Computed values

Compound; Symmetry; Functional; Magnetization M [μB/atom]
LaNiIrGa₂; P4/nmm, #129; r2SCAN; 0.00